Calculated properties

- Ca$_{2}$NiC$_{4}$ (No. 72): r2SCAN meta-GGA C–C nearest-neighbor distance 1.28 Å, shortest Ni–C bond length 2.00 Å, shortest Ca–C bond length 2.54 Å
- BaSn$_{3}$Ge (No. 8): r2SCAN meta-GGA optical reflectivity R at 450 nm 59 %, optical reflectivity R at 550 nm 60 %, optical reflectivity R at 633 nm 63 %, optical reflectivity R at 650 nm 64 %